First-principles data

zirconium mononitride (Fm-3m, no. 225), one C atom captured by the Zr monovacancy, C coordinated to 1 N, host N in off-lattice positions; PBEsol on rescaled r2SCAN geometries (remark: not checked against measurements); vacancy trapping energy of interstitial carbon neglecting zero-point energy (positive when trapping is favorable): 1.04 eV; vacancy trap binding energy for the carbon interstitial (attraction positive, r2SCAN ZPVE included): 1.00 eV
copper dialuminide (I4/mcm, no. 140), one C atom captured by the Al monovacancy, C coordinated by 4 Al; PBEsol on rescaled r2SCAN geometries (remark: not checked against measurements); vacancy trapping energy of interstitial carbon neglecting zero-point energy (positive when trapping is favorable): 0.24 eV; vacancy trap binding energy for the carbon interstitial (attraction positive, r2SCAN ZPVE included): 0.24 eV
TiAl3 (I4/mmm), C trapped at a vacancy of Ti, C next to 4 Al and 1 Ti; r2SCAN meta-GGA (remark: not checked against measurements; a site further from the vacancy may bind it more); vacancy trapping energy of interstitial carbon neglecting zero-point energy (positive when trapping is favorable): -0.37 eV; ZPE-corrected binding energy of interstitial carbon to the vacancy (positive for attraction): -0.36 eV
cobalt monosilicide (P2₁3, no. 198), one C atom captured by the Co monovacancy, C adjacent to 2 Co and 4 Si; RPBE on rescaled r2SCAN geometries (remark: not checked against measurements); vacancy trapping energy of interstitial carbon neglecting zero-point energy (positive when trapping is favorable): 0.61 eV; vacancy trap binding energy for the carbon interstitial (attraction positive, r2SCAN ZPVE included): 0.64 eV